Calculated properties

m-hafnia, F(O)-Lu(Hf) pair, charge +1, spin 1/2, on the O site with 3 Hf at a mean 2.08 Å, about C1 symmetry, nucleus: O with 3 Hf at 2.04 to 2.16 Å, 2.83 Å from the atom with the most spin | DD-PBE0 on HSE06 geometries | isotropic ¹⁷O hyperfine coupling a: -5.60 MHz | axial ¹⁷O hyperfine coupling b (A∥ = a + 2b): -6.80 MHz | quadrupole coupling eQVzz/h of ¹⁷O: -1.05 MHz | net spin on the atom (in its Voronoi cell): 0.038 electrons
monoclinic ZrO2 in P21/c, Pt on Zr's site, charge -1, spin 1/2, about C1 symmetry, nucleus: O with 2 Zr at 1.99 to 2.07 Å and 1 Pt at 2.28 Å, 2.28 Å from the atom with the most spin | r²SCAN on HSE06 geometries (remark: this charge is never the stable one; in a test radical the isotropic part was over 25% off the all-electron value) | isotropic ¹⁷O hyperfine coupling a: -115 MHz | axial ¹⁷O hyperfine coupling b (A∥ = a + 2b): -18.6 MHz
β-gallium(III) oxide in #12, Ti(Ga)-V(Ga) pair, charge +1, spin 1/2, on the Ga site with 4 O at a mean 1.84 Å and the Ga site with 4 O at a mean 1.84 Å, about C2 symmetry, nucleus: O with 2 Ga at 1.87 to 2.03 Å and 1 Ti at 2.05 Å, 3.15 Å from the atom with the most spin, mean of 2 alike | HSE06 hybrid DFT (remark: the ground state is unsure; may be spin-contaminated) | isotropic ¹⁷O hyperfine coupling a: 55.1 MHz | axial ¹⁷O hyperfine coupling b (A∥ = a + 2b): 81.1 MHz | quadrupole coupling eQVzz/h of ¹⁷O: -5.97 MHz | field-gradient asymmetry η: 0.82 | net spin on the atom (in its Voronoi cell): -0.501 electrons | net s spin on the atom (in its PAW sphere): -0.010 electrons
corundum (aluminum oxide), C(O)-Si(Al) pair, charge +1, spin 1, about C1 symmetry, nucleus: O with 4 Al at 1.85 to 1.99 Å, 2.66 Å from the atom with the most spin | HSE06 hybrid DFT | isotropic ¹⁷O hyperfine coupling a: -8.88 MHz | axial ¹⁷O hyperfine coupling b (A∥ = a + 2b): -4.15 MHz | quadrupole coupling eQVzz/h of ¹⁷O: 2.24 MHz | field-gradient asymmetry η: 0.40 | net spin on the atom (in its Voronoi cell): 0.047 electrons | net s spin on the atom (in its PAW sphere): 0.002 electrons
HfZrO4 in Pc, Pt on Hf's site, polar orthorhombic phase, Hf and Zr in alternate (001) planes, charge -3, spin 1/2, about C1 symmetry, nucleus: O with 1 Pt at 2.00 Å, 2 Zr at 2.04 to 2.44 Å and 1 Hf at 2.20 Å, 2.0 Å from the atom with the most spin, mean of 2 alike | HSE06 hybrid DFT (remark: this charge is never the stable one) | isotropic ¹⁷O hyperfine coupling a: -5.62 MHz | axial ¹⁷O hyperfine coupling b (A∥ = a + 2b): -2.29 MHz | quadrupole coupling eQVzz/h of ¹⁷O: -4.47 MHz | field-gradient asymmetry η: 0.31 | net spin on the atom (in its Voronoi cell): 0.015 electrons | net s spin on the atom (in its PAW sphere): 0.001 electrons